Calculated properties

Task: estimate the BLYP result for trigonal Ba<sub>3</sub>Fe<sub>2</sub>PbO<sub>9</sub> (P-3m1, #164).
Answer: magnetization M 0.5 Bohr magnetons per atom